{"formula": "EuCa2Pb4", "sg": "Immm", "xc": "MACE-MPA-0 (machine-learned potential)", "volume per atom [Å³ per atom]": 33.6}
{"formula": "CsCl-type CoGa", "case": "Si-on-Ga substitution, 1 out of 16", "xc": "GGA-PBEsol", "ΔE_sub [eV]": -0.48}